Simulation summary

r2SCAN meta-GGA gives ZnWN2 [P63mc] a decomposition energy (negative if stable) of 12 meV per atom.
r2SCAN+rVV10 gives Sn₂NbTe₆ [#10] a formation energy of -0.2 eV per atom.